Relaxed structures from a DFT study of interstitial C near the interface of amorphous Al2O3 on amorphous InGaZn4O7

They can include metastable forms and reference structures, such as a clean host or a free molecule. Learned potentials proposed many of the starting structures, and made any amorphous part.

A periodic cell (Al52CGa11In11O155Zn44, charge +4), relaxed in r2SCAN:
274
Lattice="11 0 0 0 11 0 0 0 25.5228" pbc="T T T"
O 2.15 0.265 0.14
Zn 0.439 1.191 0.088
Al 3.552 1.323 0.117
Zn 3.511 4.251 0.096
O 5.446 3.772 0.184
O 8.552 7.784 0.237
Al 10.579 4.492 0.289
Zn 10.555 7.901 0.386
Zn 5.165 8.816 0.441
Ga 6.611 0.554 0.502
In 7.542 5.857 0.643
O 7 9.784 0.643
O 3.277 8.782 0.711
O 3.05 5.729 1.241
Zn 8.565 2.343 1.42
O 6 7.232 1.439
O 10.339 1.511 1.794
O 3.82 1.904 1.796
Zn 1.232 5.835 1.996
O 7.647 3.988 2.057
O 10.751 4.426 2.085
O 0.679 7.702 2.134
O 6.763 1.381 2.16
In 7.687 8.45 2.161
In 5.616 3.197 2.31
Zn 4.441 6.544 2.326
Zn 2.317 8.783 2.41
O 8.613 6.587 2.653
Zn 10.67 10.868 2.721
O 9.439 9.393 3.021
O 1.635 10.545 3.002
Ga 2.972 0.864 3.079
Zn 0.213 2.794 3.063
O 4.775 4.927 3.352
Zn 10.309 7.601 3.498
O 3.699 7.869 3.582
Zn 6.23 0.401 3.727
In 8.75 4.769 3.68
O 6.84 9.436 3.804
O 1.915 2.219 3.939
O 4.346 10.885 3.851
O 1.764 5.365 4.194
O 5.03 2.595 4.504
In 3.245 3.815 4.463
Zn 5.125 8.821 4.545
Ga 8.641 10.089 4.596
O 10.093 3.361 4.721
O 10.348 0.188 4.8
Zn 5.764 5.678 4.826
Zn 2.39 7.153 4.765
O 0.796 8.256 4.946
Zn 1.106 10.17 4.933
O 9.654 6.336 5.12
O 7.63 0.551 5.169
O 7.319 4.608 5.25
In 0.245 4.941 5.63
Zn 4.243 0.288 5.737
O 6.319 7.268 5.722
Zn 9.39 1.661 5.803
O 8.859 8.854 5.95
Zn 1.192 1.719 6.003
Ga 8.104 7.095 6.02
O 2.296 0.173 6.105
In 6.315 3.02 6.211
O 4.267 4.889 6.207
O 4.419 9.276 6.324
O 1.7 3.571 6.39
O 3.107 6.72 6.701
In 10.635 8.061 6.686
O 5.355 1.232 6.972
C 3.549 5.566 7.008
Zn 7.053 0.138 7.066
O 8.033 2.039 7.24
O 10.821 1.535 7.442
O 0.427 6.202 7.373
Zn 5.53 8.186 7.489
Zn 2.878 9.783 7.452
O 8.678 7.025 7.819
O 1.042 9.126 7.796
Ga 1.871 3.602 8.222
O 6.126 3.948 8.189
O 3.19 5.071 8.175
Zn 1.853 7.238 8.292
O 6.766 9.639 8.27
Zn 9.805 2.803 8.517
Zn 0.267 10.91 8.491
Zn 4.321 1.188 8.6
O 5.516 6.611 8.726
Zn 7.305 5.68 8.776
O 2.723 2.176 8.899
Zn 7.106 2.469 8.934
Zn 10.221 5.735 8.951
O 3.951 10.297 8.994
O 8.787 4.438 9.19
O 0.492 4.021 9.32
In 8.308 8.652 9.32
Zn 4.801 4.649 9.386
O 9.655 10.227 9.502
O 2.63 7.554 9.939
O 5.804 1.392 9.962
O 8.715 2.09 10.084
Zn 5.739 10.285 10.102
O 10.619 7.128 10.232
O 1.273 10.948 10.165
O 7.595 7.079 10.457
Zn 5.564 7.3 10.536
Ga 8.726 0.384 10.735
In 2.942 9.595 10.731
In 2.164 1.708 10.869
O 3.991 3.561 10.955
Ga 8.523 3.719 11.095
Ga 1.234 7.236 11.106
O 7.422 10.173 11.114
O 6.7 3.971 11.281
Zn 0.511 4.419 11.297
O 4.867 8.915 11.342
Zn 10.879 9.97 11.304
Ga 5.505 2.515 11.394
O 3.587 0.447 11.735
Zn 9.098 6.984 11.723
O 9.703 4.969 11.759
O 1.312 8.845 11.991
O 9.909 0.452 12.106
O 0.845 2.698 12.101
O 1.704 5.764 12.144
O 5.069 6.181 12.121
Zn 3.552 5.015 12.189
O 9.511 8.727 12.538
Zn 6.632 5.325 12.829
O 8.54 2.678 12.863
Zn 7.823 9.602 12.996
O 5.707 1.677 13.084
Ga 10.274 2.001 13.085
Zn 4.819 7.901 13.104
Al 4.184 0.554 13.373
O 8.136 6.277 13.613
Zn 0.082 8.684 13.656
Zn 9.784 5.305 13.754
O 3.036 7.555 13.889
Ga 7.223 2.444 14.129
O 2.882 4.5 14.083
Al 1.966 6.135 14.093
O 6.473 8.38 14.108
O 3.257 1.722 14.199
Zn 1.621 2.722 14.155
O 0.213 6.781 14.188
Zn 4.455 3.209 14.274
O 4.294 10.009 14.306
O 0.27 1.258 14.372
O 10.675 3.772 14.352
O 6.268 4.083 14.364
O 7.272 10.713 14.554
O 1.304 9.674 14.808
Al 7.665 7.334 14.996
Al 2.908 8.948 14.961
Al 5.865 9.816 15.261
Al 0.407 0.027 15.543
O 7.87 1.924 15.774
O 1.729 5.929 15.909
O 9.158 7.823 15.852
O 9.755 10.433 15.936
Al 8.179 0.21 15.979
O 4.36 5.724 16.04
Al 0.106 6.784 16.019
Al 10.834 3.83 16.102
Al 5.947 4.826 16.105
O 1.585 3.264 16.216
O 4.637 3.28 16.229
Al 2.984 4.495 16.2
O 6.846 6.419 16.227
O 5.387 0.193 16.54
O 10.104 5.436 16.557
O 3.228 8.407 16.595
O 6.433 8.931 16.707
O 0.941 0.56 17.045
O 7.428 4.185 17.003
Al 9.784 9.006 16.996
O 0.384 8.226 17.057
Al 4.896 1.792 17.167
O 9.916 2.911 17.227
Al 1.661 2.012 17.521
Al 8.015 2.564 17.542
Al 3.61 6.527 17.491
Al 8.598 5.378 17.567
O 7.776 0.033 17.722
Al 6.476 7.489 17.83
Al 1.958 8.657 17.835
O 3.321 1.548 17.944
O 3.078 4.779 17.962
Al 6.122 10.262 17.991
O 6.223 2.355 18.239
O 5.1 6.551 18.488
O 7.841 6.627 18.578
O 2.468 7.217 18.648
O 9.491 9.435 18.69
O 2.234 10.048 18.832
O 1.131 2.958 18.909
O 8.848 1.91 19.08
Al 10.247 3.091 19.095
O 9.202 4.583 19.108
O 5.992 8.832 19.102
O 5.109 0.155 19.308
Al 8.964 0.151 19.254
Al 3.342 0.351 19.253
Al 2.505 4.188 19.502
Al 5.77 3.121 19.746
O 3.958 3.135 20.122
O 6.476 4.715 20.09
O 1.131 5.304 20.072
Al 5.2 5.935 20.149
O 0.725 8.402 20.122
Al 9.997 8.498 20.091
Al 8.207 5.621 20.17
O 10.685 0.243 20.295
Al 1.998 6.963 20.339
Al 1.198 10.132 20.41
O 9.358 6.981 20.523
Al 5.02 8.661 20.593
O 7.763 10.825 20.568
O 3.562 5.601 20.684
O 2.458 0.424 20.789
Al 6.106 0.354 20.854
O 10.543 3.049 20.941
O 3.281 8.355 20.989
O 5.917 2.076 21.165
O 5.78 7.178 21.288
Al 0.532 4.41 21.442
Al 10.721 1.449 21.662
O 9.516 9.187 21.682
O 5.28 10.013 21.667
Al 4.278 2.627 21.856
O 8.325 5.547 22.045
O 2.124 3.769 22.074
O 1.781 6.644 22.168
Al 9.011 7.28 22.241
Al 8.399 10.506 22.244
O 1.025 9.948 22.346
O 9.218 1.156 22.539
Al 3.217 5.322 22.51
Al 2.362 0.297 22.569
Al 2.814 8.166 22.715
O 3.96 1.153 22.787
O 4.66 4.096 22.84
O 1.046 1.544 22.942
O 6.821 0.329 23.035
O 10.741 4.815 22.999
O 7.624 7.895 23.086
Al 5.935 7.258 23.153
Al 8.906 4.551 23.326
O 4.105 6.91 23.318
O 7.486 3.379 23.395
O 10.398 7.492 23.362
Al 10.605 9.312 23.364
Al 5.056 10.594 23.398
O 3.242 9.867 23.532
Al 7.872 1.674 23.56
Al 0.779 6.35 23.749
Al 1.579 3.201 23.764
O 8.953 9.968 23.912
Al 5.983 4.195 24.033
O 2.264 5.098 24.119
O 5.77 8.915 24.125
O 6.405 5.879 24.283
O 1.849 7.884 24.255
Al 7.71 8.91 24.584
O 2.929 2.669 24.78
Al 2.098 9.553 25.044
O 4.995 0.413 25.148
O 0.297 3.07 25.061
O 8.972 4.7 25.114
O 0.269 9.625 25.082
Zn 3.189 6.835 25.176
O 7.987 1.51 25.298
O 0.287 6.065 25.507

A periodic cell (Al52CGa11In11O155Zn44, charge +2), relaxed in r2SCAN:
274
Lattice="11 0 0 0 11 0 0 0 25.5228" pbc="T T T"
O 2.165 0.245 0.088
Zn 0.497 1.223 0.13
Al 3.585 1.293 0.076
O 5.463 3.707 0.113
Zn 3.538 4.219 0.113
O 8.571 7.767 0.225
Al 10.572 4.5 0.284
Zn 10.562 7.889 0.425
Zn 5.16 8.803 0.428
Ga 6.64 0.523 0.472
O 7.014 9.755 0.617
In 7.558 5.846 0.656
O 3.263 8.766 0.685
O 3.03 5.695 1.238
Zn 8.643 2.293 1.389
O 6.018 7.254 1.404
O 3.942 1.836 1.732
O 10.41 1.51 1.806
O 7.76 3.95 1.988
O 6.856 1.33 2.129
O 10.73 4.412 2.082
Zn 1.225 5.831 2.061
In 5.741 3.152 2.22
O 0.684 7.71 2.151
In 7.723 8.452 2.168
Zn 4.439 6.572 2.277
Zn 2.3 8.853 2.401
O 8.583 6.573 2.642
Zn 10.714 10.878 2.772
O 9.462 9.408 3.03
O 1.684 10.61 3.042
Ga 3.05 0.911 3.082
Zn 0.308 2.787 3.106
O 4.977 4.912 3.103
O 3.7 7.909 3.496
In 8.949 4.751 3.599
Zn 10.392 7.691 3.611
Zn 6.296 0.417 3.731
O 2.082 2.364 3.77
O 6.873 9.451 3.795
O 4.409 10.911 3.853
O 1.74 5.372 4.12
In 3.381 3.919 4.245
O 5.117 2.636 4.434
Zn 5.104 8.885 4.447
Zn 6.047 5.697 4.577
Ga 8.685 10.12 4.638
Zn 2.374 7.197 4.692
O 10.34 0.215 4.798
O 10.241 3.363 4.755
O 0.851 8.386 4.963
O 7.472 4.526 5.08
O 9.805 6.32 5.1
Zn 1.12 10.348 5.055
O 7.639 0.574 5.192
O 4.203 5.52 5.45
O 6.523 7.244 5.645
In 0.392 4.892 5.72
Zn 4.355 0.327 5.75
Zn 9.603 1.706 5.887
O 9.028 8.859 5.944
Ga 8.288 7.116 6.008
O 2.429 0.281 6.139
In 6.485 2.982 6.078
O 4.495 9.318 6.269
C 3.843 5.911 6.615
O 2.984 6.87 6.621
O 1.88 3.719 6.691
In 10.819 8.084 6.788
Zn 1.619 1.794 6.864
O 5.419 1.307 6.987
Zn 7.164 0.257 7.136
O 8.125 2.089 7.266
Zn 5.753 8.336 7.331
O 0.489 6.18 7.467
Zn 2.944 9.726 7.45
O 10.831 1.532 7.56
O 8.802 7.058 7.835
O 1.061 9.37 7.758
O 6.183 4.082 7.932
Zn 4.701 5.222 8.239
O 6.891 9.723 8.264
Zn 2.121 6.76 8.442
Zn 4.326 1.266 8.597
Zn 9.841 2.809 8.648
Ga 1.998 3.848 8.573
O 5.717 6.886 8.626
Zn 0.255 10.917 8.64
Zn 7.363 5.766 8.802
O 2.642 2.155 8.908
Zn 7.07 2.675 8.924
Zn 10.202 5.731 9.008
O 3.974 10.362 8.99
O 8.71 4.452 9.257
O 3.059 5.128 9.342
O 0.376 3.999 9.427
In 8.377 8.667 9.352
O 9.663 10.261 9.637
O 5.799 1.488 9.928
O 2.491 7.742 9.951
O 8.656 2.107 10.126
Zn 5.719 10.312 10.081
O 1.259 0.035 10.314
O 10.531 7.155 10.279
O 7.611 7.112 10.479
Zn 5.61 7.345 10.507
In 2.918 9.655 10.741
Ga 8.661 0.416 10.8
In 2.235 1.755 11.03
Ga 1.145 7.309 11.135
O 7.362 10.19 11.139
Ga 8.455 3.716 11.166
O 6.623 3.943 11.293
Zn 3.484 5.139 11.348
O 4.845 8.915 11.317
Ga 5.457 2.481 11.438
Zn 0.464 4.421 11.404
Zn 10.878 10.083 11.468
O 3.775 3.216 11.62
O 3.607 0.368 11.808
O 9.648 4.97 11.813
Zn 9.057 6.971 11.785
O 4.98 6.175 11.986
O 1.711 5.794 12.106
O 1.255 8.876 12.078
O 9.774 0.455 12.237
O 0.758 2.683 12.173
O 9.454 8.693 12.633
Zn 6.502 5.322 12.788
O 8.467 2.691 12.894
Zn 4.744 7.864 13.04
Zn 7.772 9.587 13.003
O 5.722 1.588 13.123
Ga 10.207 2.033 13.171
Al 4.188 0.531 13.439
O 8.039 6.237 13.613
Zn 0.032 8.608 13.723
Zn 9.695 5.288 13.807
O 3.012 7.532 13.896
Zn 4.313 3.291 14.042
Ga 7.133 2.439 14.136
Al 2 6.076 14.066
O 6.379 8.316 14.107
Zn 1.611 2.665 14.18
O 2.722 4.429 14.239
O 0.21 6.684 14.23
O 3.248 1.663 14.292
O 6.183 4.079 14.32
O 4.25 9.966 14.333
O 0.243 1.235 14.412
O 10.522 3.713 14.391
O 7.227 10.624 14.583
O 1.257 9.628 14.861
Al 7.591 7.302 14.987
Al 2.872 8.918 14.966
Al 5.809 9.747 15.259
Al 0.372 10.996 15.571
O 7.808 1.879 15.764
O 9.066 7.811 15.847
O 9.717 10.409 15.949
Al 8.134 0.171 15.97
O 4.343 5.697 16.022
O 1.795 5.996 15.99
O 4.593 3.248 16.149
Al 10.749 3.763 16.119
Al 5.885 4.764 16.063
Al 0.156 6.712 16.062
Al 2.959 4.431 16.155
O 6.841 6.354 16.248
O 1.488 3.244 16.26
O 5.336 0.15 16.54
O 10.078 5.403 16.574
O 3.196 8.399 16.607
O 6.364 8.881 16.711
O 7.377 4.131 16.978
Al 9.732 8.963 16.98
O 0.883 0.523 17.087
Al 4.83 1.773 17.09
O 0.329 8.186 17.076
O 9.844 2.842 17.244
Al 3.512 6.485 17.426
Al 1.603 1.986 17.534
Al 7.95 2.516 17.535
Al 8.508 5.371 17.522
O 7.731 0.003 17.717
Al 6.409 7.449 17.822
Al 1.917 8.633 17.833
O 3.277 1.526 17.927
O 3.059 4.714 17.94
Al 6.073 10.231 17.979
O 6.149 2.315 18.204
O 5.012 6.547 18.469
O 7.77 6.596 18.589
O 2.406 7.176 18.632
O 9.457 9.41 18.679
O 2.207 10.018 18.836
O 1.075 2.92 18.933
O 8.771 1.885 19.104
Al 10.176 3.063 19.097
O 9.145 4.559 19.077
O 5.973 8.806 19.102
Al 8.922 0.122 19.239
Al 3.312 0.331 19.238
O 5.071 0.115 19.312
Al 2.466 4.152 19.476
Al 5.714 3.087 19.711
O 3.91 3.095 20.114
O 6.424 4.679 20.064
O 1.103 5.275 20.063
Al 8.168 5.598 20.146
Al 5.158 5.912 20.114
O 0.702 8.384 20.131
Al 9.975 8.473 20.07
O 10.66 0.227 20.278
Al 1.975 6.932 20.327
Al 1.169 10.116 20.405
O 9.341 6.951 20.493
Al 5.002 8.63 20.58
O 7.734 10.786 20.558
O 3.532 5.572 20.671
Al 6.081 0.325 20.84
O 2.434 0.405 20.783
O 10.493 3.032 20.947
O 3.266 8.323 20.974
O 5.883 2.048 21.138
O 5.758 7.141 21.271
Al 0.514 4.377 21.43
Al 10.708 1.425 21.652
O 9.49 9.155 21.66
O 5.265 9.98 21.66
Al 4.253 2.601 21.841
O 8.305 5.527 22.019
O 2.107 3.746 22.068
O 1.771 6.617 22.155
Al 9 7.261 22.211
Al 8.382 10.474 22.227
O 0.984 9.959 22.343
O 9.207 1.118 22.517
Al 3.204 5.296 22.496
Al 2.339 0.281 22.564
Al 2.822 8.125 22.701
O 3.939 1.133 22.786
O 4.651 4.073 22.813
O 1.032 1.542 22.932
O 6.81 0.31 23.009
O 10.733 4.804 22.981
Al 5.926 7.227 23.139
O 7.616 7.867 23.07
Al 8.903 4.542 23.302
O 4.097 6.876 23.307
O 10.388 7.469 23.328
O 7.494 3.358 23.359
Al 10.591 9.286 23.365
Al 5.052 10.556 23.383
Al 7.869 1.652 23.531
O 3.23 9.836 23.501
Al 0.763 6.335 23.734
Al 1.576 3.198 23.764
O 8.941 9.94 23.894
Al 5.99 4.176 23.992
O 2.258 5.076 24.108
O 5.761 8.884 24.105
O 1.843 7.86 24.227
O 6.404 5.856 24.27
Al 7.71 8.872 24.577
O 2.918 2.653 24.787
Al 2.089 9.527 25.018
O 5.02 0.37 25.11
O 0.296 3.078 25.06
O 8.98 4.715 25.076
O 0.265 9.583 25.075
Zn 3.15 6.8 25.176
O 8.01 1.486 25.263
O 0.292 6.065 25.501

A periodic cell (Al52CGa11In11O155Zn44, charge +4), relaxed in r2SCAN:
274
Lattice="11 0 0 0 11 0 0 0 25.5228" pbc="T T T"
Zn 0.402 1.158 0.099
Al 3.55 1.333 0.08
O 5.417 3.792 0.133
Zn 3.471 4.266 0.064
O 2.148 0.274 0.167
O 8.538 7.797 0.219
Al 10.575 4.503 0.258
Zn 10.549 7.914 0.38
Zn 5.152 8.808 0.448
Ga 6.604 0.571 0.493
In 7.533 5.871 0.612
O 6.992 9.801 0.642
O 3.262 8.785 0.707
O 3.034 5.731 1.243
Zn 8.557 2.399 1.387
O 5.986 7.225 1.448
O 3.849 1.917 1.75
O 10.297 1.523 1.788
O 7.626 4.048 2.019
O 10.72 4.464 2.048
Zn 1.208 5.853 2.003
O 6.744 1.44 2.142
O 0.625 7.716 2.145
In 7.689 8.457 2.133
In 5.589 3.247 2.214
Zn 4.434 6.503 2.35
Zn 2.268 8.778 2.389
O 8.633 6.647 2.659
Zn 10.644 10.973 2.875
Ga 2.938 0.875 2.992
Zn 0.2 2.85 2.992
O 1.61 10.54 3.009
O 9.408 9.481 3.107
O 4.774 4.857 3.37
Zn 10.297 7.652 3.563
O 3.635 7.844 3.554
Zn 6.158 0.464 3.677
In 8.708 4.825 3.679
O 6.744 9.46 3.734
O 1.901 2.261 3.789
O 4.306 10.886 3.777
O 1.729 5.368 4.191
In 3.189 3.81 4.517
Zn 4.973 8.936 4.45
Ga 8.389 9.982 4.581
O 4.842 2.471 4.675
O 10.051 3.41 4.663
Zn 5.776 5.703 4.837
Zn 2.358 7.14 4.796
O 10.569 0.485 4.89
O 0.765 8.272 4.994
Zn 1.211 10.142 4.965
O 7.62 0.573 5.111
O 9.616 6.31 5.138
O 7.244 4.479 5.188
Zn 4.219 0.563 5.647
Zn 9.194 1.795 5.55
Zn 0.99 1.661 5.699
In 0.238 4.954 5.658
O 6.413 7.282 5.661
O 8.888 8.91 5.949
O 2.328 0.272 6.101
Ga 8.158 7.143 6.092
O 4.32 4.9 6.182
In 6.18 3.072 6.278
O 1.636 3.47 6.328
O 4.492 9.418 6.251
O 3.176 6.761 6.641
In 10.665 8.118 6.811
O 5.411 1.224 7.045
C 3.616 5.601 7.009
Zn 7.113 0.185 7.087
O 8.099 2.074 7.22
Zn 2.917 9.756 7.348
O 0.455 6.209 7.363
Zn 5.588 8.332 7.393
O 0.102 1.669 7.738
O 8.873 7.151 7.837
O 1.105 9.19 7.819
Ga 1.411 3.007 8.125
O 3.244 5.166 8.145
O 5.949 3.862 8.293
Zn 1.95 7.025 8.314
O 6.843 9.723 8.287
Zn 9.628 2.795 8.476
Zn 4.286 1.009 8.594
O 5.652 6.837 8.563
Zn 0.347 10.883 8.584
Zn 7.025 2.403 8.946
Zn 7.077 5.59 8.899
Zn 10.144 5.725 8.918
O 2.895 2.336 8.966
O 3.954 10.174 8.968
Zn 4.269 3.835 9.219
O 8.644 4.457 9.177
O 0.39 4.007 9.271
In 8.283 8.621 9.376
O 9.699 10.194 9.537
O 5.749 1.335 9.996
O 2.625 7.513 9.958
O 8.634 2.059 10.079
Zn 5.748 10.225 10.136
O 1.361 0.008 10.242
O 10.602 7.066 10.249
Zn 5.439 7.209 10.425
O 7.559 7.035 10.495
Ga 8.739 0.353 10.735
In 2.945 9.545 10.73
In 2.294 1.711 11.029
Ga 8.484 3.689 11.102
Ga 1.214 7.194 11.104
O 7.437 10.143 11.131
O 3.911 3.337 11.176
Zn 0.489 4.38 11.222
O 6.667 3.896 11.334
O 4.868 8.844 11.319
Zn 10.91 9.985 11.332
Ga 5.542 2.413 11.479
O 9.687 4.916 11.743
Zn 9.086 6.95 11.719
O 3.677 0.34 11.767
O 1.302 8.812 11.982
O 9.915 0.448 12.104
O 0.842 2.697 12.109
O 1.689 5.712 12.136
O 5.043 6.139 12.073
Zn 3.54 4.987 12.181
O 9.506 8.694 12.55
Zn 6.613 5.316 12.805
O 8.541 2.648 12.873
Zn 7.827 9.561 13.01
Ga 10.283 1.994 13.088
Zn 4.827 7.853 13.072
O 5.747 1.599 13.162
Al 4.214 0.498 13.417
O 8.129 6.232 13.612
Zn 9.785 5.267 13.727
Zn 0.077 8.653 13.655
O 3.034 7.516 13.873
O 3.246 1.706 14.136
O 2.876 4.478 14.105
Al 1.953 6.104 14.081
O 6.46 8.327 14.117
Ga 7.238 2.446 14.151
Zn 1.611 2.716 14.165
O 0.202 6.746 14.178
Zn 4.45 3.185 14.267
O 4.296 9.961 14.339
O 0.285 1.225 14.36
O 10.659 3.739 14.362
O 6.259 4.07 14.362
O 7.283 10.646 14.576
O 1.306 9.635 14.81
Al 7.671 7.294 14.99
Al 2.908 8.898 14.957
Al 5.87 9.764 15.269
Al 0.415 -0.001 15.537
O 7.87 1.893 15.784
O 9.162 7.801 15.845
O 1.72 5.916 15.903
O 9.763 10.415 15.943
Al 8.182 0.181 15.982
O 4.367 5.708 16.037
Al 0.091 6.762 16.01
Al 10.823 3.814 16.108
Al 5.943 4.802 16.101
O 1.577 3.249 16.216
O 4.63 3.254 16.221
Al 2.978 4.485 16.184
O 6.874 6.384 16.245
O 5.383 0.168 16.543
O 10.089 5.416 16.558
O 3.226 8.364 16.595
O 6.426 8.9 16.722
O 0.95 0.541 17.036
O 7.416 4.153 17.003
Al 9.785 8.983 16.993
O 0.379 8.2 17.057
Al 4.893 1.771 17.165
O 9.912 2.885 17.23
Al 1.654 1.998 17.517
Al 8.01 2.539 17.546
Al 3.606 6.515 17.482
Al 8.569 5.371 17.551
O 7.771 0.011 17.724
Al 6.47 7.472 17.843
Al 1.951 8.632 17.831
O 3.316 1.537 17.941
O 3.072 4.767 17.949
Al 6.116 10.242 17.992
O 6.215 2.333 18.242
O 5.092 6.536 18.488
O 7.834 6.616 18.59
O 2.468 7.199 18.648
O 9.486 9.417 18.686
O 2.231 10.028 18.821
O 1.122 2.945 18.905
O 8.841 1.893 19.085
Al 10.235 3.082 19.087
O 9.187 4.569 19.097
O 5.986 8.818 19.11
Al 8.955 0.133 19.248
Al 3.335 0.333 19.239
O 5.099 0.137 19.306
Al 2.49 4.178 19.485
Al 5.759 3.114 19.74
O 3.946 3.137 20.113
O 6.466 4.705 20.092
O 1.123 5.296 20.064
O 0.721 8.39 20.11
Al 9.995 8.483 20.085
Al 8.203 5.612 20.164
Al 5.188 5.925 20.15
O 10.681 0.229 20.288
Al 1.993 6.953 20.334
Al 1.196 10.117 20.397
O 9.365 6.966 20.524
Al 5.006 8.655 20.592
O 7.751 10.813 20.563
O 3.547 5.604 20.684
Al 6.094 0.346 20.846
O 2.451 0.414 20.774
O 10.531 3.045 20.935
O 3.268 8.358 20.987
O 5.899 2.067 21.16
O 5.762 7.171 21.287
Al 0.522 4.405 21.432
Al 10.708 1.442 21.645
O 9.513 9.183 21.673
O 5.269 10.007 21.669
Al 4.259 2.627 21.844
O 8.306 5.552 22.041
O 2.109 3.763 22.072
O 1.765 6.647 22.163
Al 8.997 7.282 22.234
Al 8.389 10.5 22.234
O 1.032 9.924 22.332
O 9.205 1.154 22.524
Al 3.201 5.327 22.504
Al 2.354 0.291 22.551
Al 2.79 8.178 22.709
O 3.946 1.155 22.78
O 4.646 4.104 22.817
O 1.03 1.527 22.926
O 6.813 0.323 23.032
O 10.731 4.811 22.989
Al 5.918 7.269 23.144
O 7.608 7.915 23.066
Al 8.899 4.548 23.307
O 4.087 6.921 23.319
O 7.475 3.38 23.373
O 10.382 7.495 23.36
Al 10.6 9.312 23.352
Al 5.048 10.596 23.393
Al 7.859 1.675 23.542
O 3.233 9.877 23.536
Al 1.552 3.182 23.748
Al 0.768 6.358 23.739
O 8.949 9.973 23.903
Al 5.974 4.21 23.994
O 2.249 5.106 24.111
O 5.76 8.917 24.133
O 6.399 5.89 24.262
O 1.831 7.896 24.252
Al 7.693 8.925 24.567
O 2.913 2.673 24.752
Al 2.091 9.567 25.042
O 4.994 0.42 25.13
O 0.28 3.056 25.055
O 8.963 4.705 25.091
O 0.262 9.652 25.067
Zn 3.173 6.849 25.178
O 7.972 1.529 25.284
O 0.279 6.081 25.492
